Calculated properties

- beta-Si3N4 (space group P63/m), vacancy of Si next to interstitial O, charge +3, spin 1/2, about C1 symmetry, nucleus: Si with 4 N at 1.72 to 1.83 Å, 2.74 Å from the atom with the most spin: r²SCAN on HSE06 geometries (remark: the isotropic part lacks core polarization) isotropic ²⁹Si hyperfine coupling a -20.9 MHz, axial ²⁹Si hyperfine coupling b (A∥ = a + 2b) -2.77 MHz
- Si-I, point defect Si_i, charge +1, spin 1/2, about C3v symmetry, nucleus: Si with 4 Si at 2.35 to 2.38 Å, 3.06 Å from the atom with the most spin, mean of 3 alike: PBEsol on HSE06 geometries (remark: this charge is never the stable one; the isotropic part lacks core polarization) isotropic ²⁹Si hyperfine coupling a -13.0 MHz, axial ²⁹Si hyperfine coupling b (A∥ = a + 2b) -1.50 MHz
- alpha-quartz SiO2 (space group No. 154), point defect F_i, charge 0, spin 1/2, about C1 symmetry, nucleus: Si with 4 O at 1.60 to 1.68 Å, 1.68 Å from the atom with the most spin: PBEsol on HSE06 geometries (remark: the isotropic part lacks core polarization) isotropic ²⁹Si hyperfine coupling a 27.6 MHz, axial ²⁹Si hyperfine coupling b (A∥ = a + 2b) -0.56 MHz
- 4H-SiC (space group P63mc), interstitial C next to interstitial H, 4H polytype, charge 0, spin 1/2, about Cs symmetry, nucleus: Si with 4 C at 1.77 to 1.89 Å, 1.77 Å from the atom with the most spin: DD-PBE0 on HSE06 geometries (remark: the isotropic part lacks core polarization) isotropic ²⁹Si hyperfine coupling a 28.3 MHz, axial ²⁹Si hyperfine coupling b (A∥ = a + 2b) 0.68 MHz
- zinc-blende SiGe (space group No. 216), (C_Si + H_i) complex, an ordered alloy, charge 0, spin 1/2, about C3v symmetry, nucleus: Si with 4 Ge at 2.35 to 2.40 Å, 2.35 Å from the atom with the most spin, mean of 3 alike: DD-PBE0 on HSE06 geometries (remark: the isotropic part lacks core polarization) isotropic ²⁹Si hyperfine coupling a 11.9 MHz, axial ²⁹Si hyperfine coupling b (A∥ = a + 2b) 0.79 MHz
- sinoite (Si2N2O), point defect H_i, charge 0, spin 1/2, about Cs symmetry, nucleus: Si with 1 O at 1.62 Å and 3 N at 1.72 to 1.73 Å, 2.87 Å from the atom with the most spin, mean of 2 alike: r²SCAN on HSE06 geometries (remark: this charge is never the stable one; the isotropic part lacks core polarization) isotropic ²⁹Si hyperfine coupling a -1.55 MHz, axial ²⁹Si hyperfine coupling b (A∥ = a + 2b) -0.56 MHz